First-principles data

Calculations on a T-phase (P42/nmc) Hf0.5Zr0.5O2 (101) film with 6 layers of metal ions and vacuum on both sides (indices on a 3.6×3.6×5.2 Å cell, alternating Hf and Zr planes, no adsorbates, 2 Ga substituting Hf plus 1 O vacancy per 45 Å² supercell, dopants in the mid-film layers) with r2SCAN+rVV10 (remark: not checked against measurements; the doped film is only metastable) yield a mean effective coordination number of Ga of 3.9, a mean bond length of Ga of 1.873 Å, a mean Bader charge of Ga of 1.92 e, a shortest distance from Ga to Ga of 5.35 Å, a shortest distance from Ga to O vacancy of 2.55 Å and a mean change in the bond vectors far from the dopants of 0.15 Å.

With harmonic transition-state theory on optB88-vdW//rev-vdW-DF2, we obtain for the reaction of adsorbed cyclo[CH(O)CH2CH2CHCHCH2CH2CH] with adsorbed O to adsorbed cyclo[C(O)CH2CH2CHCHCH2CH2CH] and OH on Pt(111) (remark: the same calculation in rev-vdW-DF2 missed its lab check on barriers) a log10 of the forward rate constant in s⁻¹ (200 °C, per site at unit coverages) of -1.5, a log10 of the forward rate constant in s⁻¹ (300 °C, per site at unit coverages) of 1.1, a log10 of the forward rate constant in s⁻¹ (400 °C, per site at unit coverages) of 2.9 and a log10 of the backward rate constant in s⁻¹ (300 °C, per site at unit coverages) of -7.0.

Calculations on a freestanding 4-nm-thick (111)-oriented thin film of Co (space group Fm-3m) (conduction along [10-1] at 300 K, 20 atomic planes thick) with PBEsol (remark: not checked against measurements; a lower magnetic state may have been missed) yield a ballistic conductance per width (Fermi level shifted by -0.2 eV) of 63.0 G₀/nm, a ballistic conductance per width (Fermi level shifted by -0.1 eV) of 64.9 G₀/nm, a ballistic conductance per width (Fermi level shifted by +0.1 eV) of 72.2 G₀/nm and a ballistic conductance per width (Fermi level shifted by +0.2 eV) of 74.1 G₀/nm.

Calculations on a Mo atom (bonded to O and 4 Cl, and to O of the surface) of intact adsorbed MoOCl4 on bare monoclinic HfO2(-111) (coverage 0.76 per nm²) with r2SCAN on r2SCAN+rVV10 geometries yield a Bader charge of Mo (ground state) of 2.50 e.